crystal & symmetry & functional & remark & result \\
\hline
NaIrS2 & P3m1 & TASK & - & hole conductivity effective mass (directional harmonic mean) 1.004 m₀ \\
NaInGa2S4 & I4/m & r2SCAN meta-GGA & - & hole conductivity effective mass (directional harmonic mean) 1.677 m₀; highest phonon frequency at q = 0 for the cell used in the calculation 382.7 cm-1 \\
CaZnSi2N4 & I-4 & DFT (PBEsol) & doubtful & hole conductivity effective mass (directional harmonic mean) 3.065 m₀ \\
MgZnGa4O8 & R3m & r2SCAN+D3(BJ)-ATM & doubtful & hole conductivity effective mass (directional harmonic mean) 2.151 m₀ \\
Th4N4I3Br & I4mm & vdW-DF-cx & doubtful & hole conductivity effective mass (directional harmonic mean) 1.027 m₀ \\
CaAg2S2 & P-3m1 & DFT (PBEsol) & - & hole conductivity effective mass (directional harmonic mean) 0.357 m₀; isotropic shear modulus μ (Hill approximation) 30.30 GPa; Young's modulus (Voigt–Reuss–Hill average) 79.57 GPa; stiffness matrix element C11 114.0 GPa; stiffness matrix element C12 54.94 GPa \\
Li2BeSnSe4 & I-4 & DFT-LDA & - & hole conductivity effective mass (directional harmonic mean) 0.465 m₀ \\
Fr2CsBiH2F4 & I4/mmm & DFT (PBEsol) & - & hole conductivity effective mass (directional harmonic mean) 0.590 m₀ \\
In2Se2BrI & Cm & rVV10 & doubtful: it relaxed to a cell whose proportions differ from the given one's by over 8% & hole conductivity effective mass (directional harmonic mean) 0.395 m₀; isotropic shear modulus μ (Hill approximation) 7.16 GPa; Young's modulus (Voigt–Reuss–Hill average) 19.15 GPa; VRH Poisson's ratio 0.337 \\
MgPb3SeTe3 & R3m & r2SCAN meta-GGA & - & hole conductivity effective mass (directional harmonic mean) 0.534 m₀ \\
Zn2Ge2PAs3 & C2 & PBEsol+D3(BJ) & - & hole conductivity effective mass (directional harmonic mean) 0.108 m₀ \\
Ba4SiGeO4Se4 & Pm & DFT (PBEsol) & doubtful & hole conductivity effective mass (directional harmonic mean) 0.775 m₀ \\